We ran r2SCAN with hybrid band edges on amorphous Al0.7In0.3O1.5 on GaN (remark: a learned potential made the glass; this method failed a lab check: barrier for electrons) and found that its ΔEc (Al0.7In0.3O1.5 minus GaN) is 0.450 eV. When the interface between TiN(001) and olivine-type BeAl2O4(100) is calculated with r2SCAN+rVV10 with HSE06 band edges, the n-type Schottky barrier is 4.52 eV. When TaSi2(10-10) on a ZnSe(110) substrate is calculated with r2SCAN+rVV10 with HSE06 band edges (remark: this method failed a lab check: a barrier's change between two metals on one substrate), the n-type Schottky barrier is 0.874 eV and the p-type Schottky barrier is 1.47 eV. When tetragonal YSi2(001) on a tetragonal HfO2(100) substrate, coincidence cell 2 is calculated with r2SCAN+rVV10 with HSE06 band edges (remark: this method failed a lab check: a barrier's change between two metals on one substrate), the n-type Schottky barrier is 1.82 eV and the p-type Schottky barrier is 4.48 eV.